When the (001) surface of FeCo5 [P2/m] (18.1 Å film) is calculated with PET-OMat-S (machine-learned potential), the γ_surf is 2.10 J m⁻².

When Ti3CN2(001) surface [No. 71] (thickness t = 18.2 Å) is calculated with DFT (PBE), the γ_surf is 2.59 J m⁻².